[r2SCAN meta-GGA] MgZn5Te6 (P3m1) (remark: without LO-TO splitting): highest Γ-point phonon frequency = 289 1/cm
[HISS] Sc₂Pt₄ZnCd (No. 65): DOS within ~0.4 eV of EF = 0.244 states/eV per atom, highest Gamma-point phonon wavenumber of the calculated cell = 295.3 1/cm, enthalpy of mixing ΔH_mix from the I4/mmm end members ScPt₂Zn and ScPt₂Cd = 8.462 meV per atom